DFT results

LAK + Boltzmann transport with a constant mean free path run on L10 AgSbTe2, r2SCAN-relaxed structure (remark: not checked against measurements; without dispersion, so weakly bound layers or chains may lie too far apart; the lattice has imaginary phonons at 295 K in one or more functionals) finished: relative resistivity change in a transverse magnetic field (orbital effect, averaged over three axes, B times mean free path of 100 T nm) = 6.6 %, relative resistivity change in a transverse magnetic field (orbital effect, averaged over three axes, B times mean free path of 1000 T nm) = 190 %, longitudinal Lorentz-force magnetoresistance Δρ/ρ0 (three-axis mean, B × mean free path = 100 T nm) = 2.6 %, longitudinal Lorentz-force magnetoresistance Δρ/ρ0 (three-axis mean, B × mean free path = 1000 T nm) = 41 %